## tetragonal Mg<sub>2</sub>Pd (space group I4/mmm), keeping the Ti<sub>2</sub>Pd lattice
DFT-PBEsol results
density of electronic states g(E) within roughly 0.2 eV on either side of the Fermi level: 0.336 states/eV per atom
average v<sub>F</sub>: 8.423 10⁵ m/s
intraband plasma frequency ω<sub>p</sub> (isotropic average): 7.165 eV
ħω_p,ab: 7.490 eV
Drude ħω_p (c-axis component): 6.466 eV
bulk resistivity × MFP, directional mean: 9.527 10⁻¹⁶ Ω m²

## Ta5Ru (space group C2/m)
DFT-PBEsol results
density of electronic states g(E) within roughly 0.2 eV on either side of the Fermi level: 0.676 states/eV per atom
Voigt–Reuss–Hill shear modulus: 92.35 GPa
Young's modulus (Voigt–Reuss–Hill average): 244.5 GPa
ν<sub>H</sub>: 0.324
isotropic aggregate V<sub>P</sub>: 4.625 km/s
v<sub>t</sub> (polycrystal): 2.361 km/s